Calculated properties

MEAM (force field) predicts that hexagonal Mn-Co compound Mn3Co(0001) (No. 194) (thickness t = 7.8 Å) has a surface energy γ of 1.47 J/m².

HSE06 hybrid DFT gives a neutral O vacancy (site 4 of 8) in Mg3Ga2GeO8 (Cm) (28-atom cell) a computed largest E_g near the Fermi energy of 3.138 eV and a computed E_LUMO − E_HOMO of 3.138 eV.